AgIn2SbTe2 (space group Cmc21) / r²SCAN+rVV10 / volume: 34.2 Å³ per atom
Sr₂InBi₄ intermetallic (space group P4̄m2) / r²SCAN+rVV10 / volume: 34.7 Å³ per atom